Calculated properties

formula & symmetry & method & calculated E_gap [eV] \\
\hline
WSTe & R3m, No. 160 & HSE06@PBE & 0.9 \\
Mn2CoNi & P4/mmm, No. 123 & PBE & 0.0 \\